Simulation summary

[r2SCAN] Sc₂Pt₄GaAl [P3̄m1] (remark: metallic, and in good metals electrons carry most of the heat): K/G = 3.56, longitudinal wave velocity = 4.38 km s⁻¹, transverse sound velocity = 1.98 km s⁻¹, average sound speed v_avg = 2.23 km s⁻¹, Debye temperature (ΘD) = 258 K, κ_min = 0.70 W/(m·K)
[r2SCAN] MgZr₄N₅ [I4/m]: bulk modulus = 243 GPa
[r2SCAN+U] Ba3BiPu2O9 [Cm]: maximum local spin magnetic moment μ_spin within a sphere = 3.52 Bohr magnetons
[r2SCAN] Sr₁₃Al₁₄ [C2/m]: mean atoms-in-molecules (AIM) charge on Sr = 1.22 e, mean atoms-in-molecules (AIM) charge on Al = -1.13 e
[r2SCAN] MgRh₆In₅ [Cmmm]: average interband ε₂ between 800 and 2500 nm = 22
[r2SCAN] ZrTi4Cu [P4/mmm]: spectral extent of optical hyperbolicity = 0.00 eV, average interband ε₂ between 800 and 2500 nm = 51
[r2SCAN+U] Mn₃B₇O₁₃I [F4̄3c]: enthalpy of formation = -2.49 eV per atom
[r2SCAN] Y₁₂Ni₅Bi [Immm]: Ni–Ni nearest-neighbor distance = 2.48 Å, dNN(Y–Ni) = 2.64 Å, dNN(Y–Bi) = 3.40 Å